thermal ALD of Rh on Rh(111) from Rh(cod)Cp, then NH3, then H2, doses: 10 Pa for 2 s then 100 Pa for 10 s then 100 Pa for 10 s, with 5 s purges, cod: 1,5-cyclooctadiene by a mean-field microkinetic model on r2SCAN+rVV10//rev-vdW-DF2 (worse than guessing on published processes) (remark: this model missed its lab check; the model has no sink for the precursor's carbon, so any that stays limits growth; the slab's lower magnetic state isn't used; self-limited growth; the cycles swing, perhaps falsely, and their mean is taken) => net Rh atom uptake per ALD cycle at 200 °C 0.18 atoms/nm²